| compound | system | theory | remark | result |
|---|---|---|---|---|
| amorphous InGaZnO4 of low density (4.75 g/cm³) | Ga atom (bonded to 5 O at 1.86 to 2.17 Å), defect-free, quenched sample 7 | r2SCAN meta-GGA | such values missed their lab check; a learned potential made the glass | C_Q (e²qQ/h) of ⁷¹Ga 14.1 MHz; η (EFG) 0.69 |
| gaseous Mo(C2H4)(CO)4⁻ | doublet, anion of: tetracarbonyl(ethylene)molybdenum | ωB97X-D3(BJ) | - | length of the shortest bond between central Mo and ligand C 1.942 angstrom; longest center-to-ligand Mo–C distance 2.331 angstrom; smallest C–Mo–C valence angle 90 deg; widest angle at molybdenum between two Mo–C bonds 173 deg; smallest C-Mo-C2H4 angle 89 degrees; largest C-Mo-C2H4 angle 170 degrees |